formula  case  method  remark  Gibbs energy rise at 25 °C (between the two points that set ωB97M-V's barrier) [kJ/mol]
reaction of H2PO4⁻(aq) with the low-k SiOCH model cluster Si(CH3)3-OSiH3 that cleaves the Si–O bond  explicit solvation by 3 extra waters, 1 molar etchant, direct channel, not via an adduct  B3LYP-D4/C-PCM  this method missed its lab check  122.8
aqueous cleavage of the Si-O bond of SiH2(OH)-OSiH3 (a cluster model of hydrogen silsesquioxane) by water (helped by H3PO4)  1 M etchant, 3 more waters treated explicitly, associative channel  B3LYP-D4/C-PCM  this method missed its lab check  73.8
the aqueous cleavage of the Si-N bond of Si(NH2)(OH)2-N(SiH3)2 (a cluster model of silicon nitride) by OH⁻  3 further explicit waters, etchant at 1 mol/L, associative path  B3LYP-D4/C-PCM  this method missed its lab check; ωB97M-V's Si-N barriers are far below those from measured etch rates  64.0
aqueous reaction of water with the SiO2 model cluster Si(OH)3-OSiH3 that breaks the Si–O bond  pure water, 6 explicit water molecules added, via the associative pathway  B3LYP-D4/C-PCM  this method missed its lab check  77.0
reaction of aqueous HF plus H3O⁺ that breaks the Ge–N bond in a Ge(OH)3-NHGe(OH)3 cluster representing the oxidized surface of germanium nitride  associative route in 1 M pre-associated etchant with 3 extra explicit solvent waters  B3LYP-D4/C-PCM  this method missed its lab check  26.7
Si-Si bond cleavage in Si(OH)F2-SiH3 (a cluster model of silicon) by F⁻ in aqueous solution  1 M etchant, 3 more waters treated explicitly, associative channel  B3LYP-D4/C-PCM  this method missed its lab check  87.5
aqueous-phase reaction SiH2(OH)-Si(GeH3)3 + HF2⁻ (Si–Si cleavage, SiGe cluster model)  1 M etchant, 3 more waters treated explicitly, associative channel  B3LYP-D4/C-PCM  this method missed its lab check  66.9
breaking of the Ge-O bond in a cluster model of SiGe oxide, GeF3-OSiH3, on reaction with HCl in the aqueous phase  associative route in 1 M pre-associated etchant with 3 extra explicit solvent waters  B3LYP-D4/C-PCM  this method missed its lab check  33.6
Si–N bond cleavage by aqueous HF2⁻ in the silicon nitride cluster model Si(NHSiH3)(NH2)2-NH2  1 M etchant, 3 more waters treated explicitly, associative channel  B3LYP-D4/C-PCM  this method missed its lab check; ωB97M-V's Si-N barriers are far below those from measured etch rates  36.3
Si-N bond breaking by F⁻(aq) in SiCN modeled as a Si(CH3)3-NHSiH3 cluster  explicit solvation by 3 extra waters, 1 molar etchant, direct channel, not via an adduct  B3LYP-D4/C-PCM  this method missed its lab check; ωB97M-V's Si-N barriers are far below those from measured etch rates  122.4
the aqueous cleavage of the Si-N bond of Si(NH2)2F-NHSiH3 (a cluster model of silicon nitride) by H3PO4  6 further explicit waters, etchant at 1 mol/L, associative path  B3LYP-D4/C-PCM  this method missed its lab check; probably overstates the barrier, as another protonated group would leave first; ωB97M-V's Si-N barriers are far below those from measured etch rates  34.5
HF-induced splitting of Si(OSiH3)3-OSiH3 (SiO2 model cluster) at its Si–O bond with H3O⁺ as co-reactant under aqueous conditions  associative route in 1 M pre-associated etchant with 3 extra explicit solvent waters  B3LYP-D4/C-PCM  this method missed its lab check  83.9